Simulation summary

hydrogen-terminated germanium (110) with one Ge-H bond per top-layer atom, etch step (*Ge)(*GeH)2Ge• + CH3Cl(g) → (*Ge)(*GeH)2GeCl + CH3(g) (the dangling bond taking Cl from CH3Cl), periodic slab with a lateral area of 1.36 nm² | rev-vdW-DF2//r²SCAN+rVV10 (remark: r2SCAN+rVV10 missed its lab check on barriers; semilocal DFT tends to lower or remove radicals' barriers) | activation barrier (from the adsorbed state) 0.42 eV | transition-state energy (relative to the separated reactants) 0.19 eV | reverse barrier (from the adsorbed products) 0.21 eV | overall barrier (largest rise from any state to a later one, desorption included) 0.42 eV
β-Si3N4(0001) with 6.0 NH2 and 6.0 NH per nm², reaction N-H* + SiMe(OMe)3 → N-SiMe(OMe)2* + MeOH (first ligand exchange), 1.50 nm² cell | HSE06-D3(BJ)//r²SCAN+rVV10 with a ωB97M-V cluster correction (remark: r2SCAN+rVV10 missed its lab check on barriers; a higher saddle may lie on the way) | activation barrier (from the adsorbed state) 1.23 eV | transition-state energy (relative to the separated reactants) 0.54 eV | reverse barrier (from the adsorbed products) 0.81 eV | overall barrier (largest rise from any state to a later one, desorption included) 1.23 eV
hydroxylated α-Al2O3(0001), with 15.3 bridging OH per nm², reaction O-H* + Pt(acac)2 → O-Pt(acac)* + Hacac (first ligand exchange), 1.37 nm² cell | RPBE//r²SCAN+rVV10 (remark: r2SCAN+rVV10 missed its lab check on barriers) | activation barrier (from the adsorbed state) 1.81 eV | transition-state energy (relative to the separated reactants) 2.56 eV | reverse barrier (from an intermediate) 0.71 eV | overall barrier (largest rise from any state to a later one, desorption included) 2.56 eV
α-cristobalite SiO$_{2}$(101) at a hydroxyl coverage of 4.9 nm⁻² (one OH per silanol Si), reaction O-AsCl2* + H2O → O-AsCl(OH)* + HCl (co-reactant's ligand exchange; following O-H* + AsCl3 → O-AsCl2* + HCl; the grafted As is bonded to one O of the surface), periodic cell with a 1.63 nm² cross section | HSE06-D3(BJ)//r²SCAN+rVV10 with a CCSD(T) cluster correction (remark: r2SCAN+rVV10 missed its lab check on barriers; a higher saddle may lie on the way) | activation barrier (from the adsorbed state) 1.15 eV | transition-state energy (relative to the separated reactants) 0.39 eV | reverse barrier (from the adsorbed products) 0.52 eV | overall barrier (largest rise from any state to a later one, desorption included) 1.15 eV
hydroxylated monoclinic HfO$_{2}$(001) surface bearing 7.6 bridging OH per nm², reaction O-H* + O-SiH(NMe2)2* → (O)2SiH(NMe2)* + HNMe2 (later ligand exchange; following O-H* + SiH(NMe2)3 → O-SiH(NMe2)2* + HNMe2; the grafted Si is bonded to one O of the surface), periodic cell with a 1.06 nm² cross section | HSE06-D3(BJ)//r²SCAN+rVV10 (remark: r2SCAN+rVV10 missed its lab check on barriers; a higher saddle may lie on the way; a lower path may exist) | activation barrier 0.74 eV
clean GaSb(110), reaction H2S(g) → SH* + H* (dissociative adsorption; SH goes to the Ga atom and H to the Sb atom) at two bonded surface atoms (bare Ga and bare Sb), 1.58 nm² cell | RPBE//r²SCAN+rVV10 (remark: r2SCAN+rVV10 missed its lab check on barriers) | activation barrier (from the adsorbed state) 1.04 eV | transition-state energy (relative to the separated reactants) 0.83 eV | reverse barrier 1.03 eV
(001)-oriented Si with an otherwise H-saturated 2×1 surface reconstruction, reaction CH3* + H* → CH4(g) (recombinative desorption) at facing atoms of two dimer rows (Si-CH3 and Si-H), periodic cell with a 2.36 nm² cross section | RPBE//r²SCAN+rVV10 (remark: r2SCAN+rVV10 missed its lab check on barriers) | activation barrier 2.85 eV | reverse barrier (from the adsorbed products) 1.02 eV